First-principles data

Calculations on the band of the Si-O stretch of OH bonded to Si (mixed with the bend of OH bonded to Si; motion of the slab's own bonds; 5 modes per cell) at the reacting site before the step O-H* + BCl3 → O-BCl2* + HCl on low-cristobalite SiO2(101) (single-silanol coverage: 4.9 nm⁻²) (slab model with a cell area of 1.6 nm²) with DFT-PBEsol yield an average length of the bonds undergoing the stretching vibration of 1.641 Å.
With TASK on r2SCAN geometries, we obtain for sulfur-doped InSb (F-43m) with a dopant concentration of 9.0×10²⁰ atoms/cm³ (6.25% of the antimony replaced) (periodically repeated neutral impurity, at the pure host's r2SCAN+rVV10 lattice constants, SOC not included) (remark: not checked against measurements) a number of free electrons per dopant atom of 1.